Simulation summary

1. RbKSiF6 (space group P4/nmm): r2SCAN formation energy -3.42 eV per atom
2. CdPbCl₄ (space group I4₁/amd, tetragonal): r2SCAN+rVV10 formation energy -1.31 eV per atom
3. Pd8Au (space group I4/mmm): PBE net magnetic moment 0.00 μB per atom
4. BiCdCs₄P (space group R3m, rhombohedral): PBE net magnetic moment 0.00 μB per atom
5. Pd₂TeO₆ (space group P312, trigonal): r2SCAN net magnetic moment 0.00 μB per atom
6. ZnGe₂As₂ (space group I4₁/amd, tetragonal): r2SCAN net magnetic moment 0.00 μB per atom
7. CdCs₄Se₃ (space group P-6, hexagonal): r2SCAN theoretical band gap 2.08 eV
8. Mn₃Li₅P₄ (space group Pban, orthorhombic): r2SCAN net magnetic moment 0.00 μB per atom